First-principles data

HSE06 hybrid DFT run on α-quartz silicon(IV) oxide, Cu_i-S_O complex, charge 0, spin 1/2, about C1 symmetry, nucleus: Si with 3 O at 1.63 to 1.66 Å, 1 Cu at 2.26 Å and 1 S at 2.42 Å, 2.26 Å from the atom with the most spin (remark: this charge is never the stable one) finished: integrated spin magnetization in the atom's Voronoi volume = 0.201 electrons, integrated s spin density inside the atomic PAW sphere = 0.044 electrons, N_p↑ − N_p↓ in the atom's PAW sphere = 0.058 electrons, d-orbital spin population in the atom's PAW sphere = 0.016 electrons
PBEsol on r2SCAN geometries run on hydroxylated monoclinic HfO2(-111) with 2.3 terminal OH and 2.3 bridging OH per nm², one impact of a neutral 25 eV Ar atom, incident along the surface normal, on a trajectory passing 0.89 Å from the O atom 1.8 Å below the top and 1.97 Å from the O atom 1.3 Å below the top, substrate at 0 K (remark: not checked against measurements; one trajectory, not a mean; too near zero to tell its sign) finished: post-impact energy of the relaxed slab and all species leaving it, kinetic energy excluded, with respect to the original slab and the isolated projectile = 0.25 eV